Q: What does DFT-r2SCAN give for hexagonal AlN4Zr6 [P63/mmc]?
A: The rigidity modulus is 118 GPa and the Young's modulus (Y) is 293 GPa.

Q: What does DFT-r2SCAN give for a (113) slab of orthorhombic HfOZr2 [Pnna]?
A: The work function φ is 3.69 eV.

Task: estimate the r2SCAN+rVV10 result for a (0001) slab of rhombohedral Bi2Ca3Se6 [R-3m].
Answer: ionisation energy 6.34 eV

Q: What does HSE06, as a correction to r2SCAN+rVV10 give for a (010) slab of orthorhombic CsGdTe3Zn [Cmcm]?
A: The HSE06 ionization potential is 3.13 eV and the electron affinity χ calculated with HSE06 is 1.09 eV.

Q: What does G0W0 with spin-orbit coupling give for chalcopyrite ZnSnP2 [I-42d]?
A: The calculated band gap is 1.64 eV.
When it is measured, the band gap is 1.45 eV (chalcopyrite, 300 K, direct, undoped).

Q: What does DFT-r2SCAN give for Cu2ZnSnSeS3 [P1]?
A: The average volume per atom is 20.6 Å3/atom.

Q: What does DFT-r2SCAN give for a (021) slab of monoclinic Al14Ca11O32 [C2]?
A: The E_surf is 1.21 J/m^2.

Q: What does DFT-r2SCAN give for monoclinic CsNdO8W2 [C2/c] (remark: 4f levels left out)?
A: The calculated band gap is 4.10 eV.